Computed values

| crystal | case | functional | remark | result |
|---|---|---|---|---|
| (101)-oriented alpha-cristobalite SiO₂ with a silanol number of 4.9 OH/nm2 (all single silanols) | reaction O-Al(OiPr)2* + H2O → O-Al(OH)(OiPr)* + iPrOH (co-reactant's ligand exchange; following O-H* + Al(OiPr)3 → O-Al(OiPr)2* + iPrOH; the grafted Al is bonded to one O and one OH of the surface), simulation cell of area 1.63 nm² | HSE06-D3(BJ)//r2SCAN+rVV10 | r2SCAN+rVV10 missed its lab check on barriers | forward barrier from the adsorbed state 0.31 eV; ΔE‡ relative to separated reactants -0.69 eV; Ea,rev (from adsorbed products) 0.15 eV |
| F-terminated Si(100)-(2×1), one F per dimer atom | etch step (*Si)GeF3 → *SiF + GeF2(g) (GeF2 leaving; once the site has reacted with 2 F2; Ge in place of the reacting Si atom), cell area 1.18 nm² | rev-vdW-DF2//r2SCAN+rVV10 | r2SCAN+rVV10 missed its lab check on barriers | Ea 0.93 eV |